Calculations on Re substituting for Ge in thortveitite-type scandium pyrogermanate (C2/m) (on 1 of 6 sublattice sites) with DFT-PBEsol (remark: doubtful: two programs disagree under PBEsol) yield a ΔE$_{sub}$ of 3.24 eV.